Q: What does N12 give for MnCo4Ga3 in Pmmm (+0.8% biaxial strain in the (100) plane)?
A: The D(E) averaged from about 0.2 eV below to about 0.2 eV above EF is 0.542 states/eV per atom, the electron spin polarization in an energy window around EF is 39.40 % and the max. atomic spin moment ms is 2.925 μ_B.

Q: What does r²SCAN give for In3GaAs2Sb2 in Pmm2 (-0.5% uniaxial strain along [010])?
A: The a-axis lattice constant is 4.390 angstrom, the b-axis length is 4.392 angstrom, the c-axis length is 12.53 angstrom, the density is 5.552 g/cc, the mean nearest-neighbor separation is 2.652 angstrom and the distance from arsenic to the closest atom in its first coordination shell is 2.557 angstrom.

Q: What does r²SCAN give for HfSn₂ in #63?
A: The density is 10.16 g/cc, the mean nearest-neighbor separation is 2.968 angstrom, the a-axis lattice constant is 4.127 angstrom, the b-axis length is 15.69 angstrom, the c-axis length is 4.198 angstrom and the mean first-shell distance at the Sn site is 3.007 angstrom.

Task: estimate the r²SCAN+rVV10 result for CdMoF₆ in #148 (-1.6% (0001) biaxial strain).
Answer: magnetization M 0.2 Bohr magnetons per atom